With PET-OMat-S (machine-learned potential), we obtain for orthorhombic LaAu3Al3 [Pmmn] an E_f of -0.70 eV/atom.
With DFT-r2SCAN, we obtain for orthorhombic ScAs [Cmcm] a lattice parameter along the a axis of 3.868 Å, a lattice constant b of 6.696 Å, a lattice constant c of 12.92 Å, a ρ_calc of 4.759 g/cc, an average distance from each atom to its closest neighbor of 2.743 Å and a mean Sc–neighbor distance (6 nearest neighbors) of 2.756 Å.
With DFT-r2SCAN, we obtain for a neutral Lu vacancy (VLu) (site 4 of 4) in rhombohedral Sr3Lu4O9 [R3] (cell size N_atoms = 32) a net spin magnetic moment per cell of 3 μ_B and a largest local magnetic moment (spin contribution) of 0.455 μ_B.
Calculations on a Pb-for-Ga substitution (PbGa) (site 1 of 2) in orthorhombic InCu3Ga4O8 [Pmm2] (site fraction 1/8) with DFT-r2SCAN yield a substitutional energy of 4.81 eV.
Calculations on Ge substituting for In in LiCuIn2Se4 [I-42m] (1 in 8) with DFT-PBEsol yield a substitutional energy of 1.22 eV.
Calculations on a neutral Fr vacancy (VFr) in trigonal FrRb2Br3 [P-3m1] (24-atom cell, chemical potentials of the pure elements) with DFT-PBEsol yield an energy of formation of 4.67 eV.
Calculations on a F-for-C substitution (FC) (site 3 of 3) in rhombohedral Ta4Cr3C7 [R3] (doped with 14.3% fluorine) with HSE12 yield an average DOS within approximately ±0.4 eV of the Fermi level of 0.177 states/eV per atom, a spin polarisation near the Fermi level of 16.87 %, a net spin magnetic moment per cell of 7.207 μ_B and a largest local magnetic moment (spin contribution) of 2.601 μ_B.
Calculations on La2Cu2Al3Ga3 [C2] with DFT-HSE06 yield an E_f of -0.61 eV/atom.